Computed values

CuAg3Cd2Ge2S4Se4 (C2) by SCAN0 (remark: doubtful: it includes the strain energy of another functional's geometry) → energy of mixing from Cu2CdGeS2Se2 and Ag2CdGeS2Se2 in the Fmm2 structure 5.737 meV/atom